| Compound | Space group | System | Theory | Result |
|---|---|---|---|---|
| PBr3 | P63 | +0.5% biaxial strain in the (0001) plane | rev-vdW-DF2 | strain energy -0.028 meV atom⁻¹; average in-plane normal stress (+ tensile, − compressive) 0.061 GPa |
| NiRu | No. 123 | same cell size and shape as NiFe | GGA-PBE | net spin moment 0.00 μB/atom |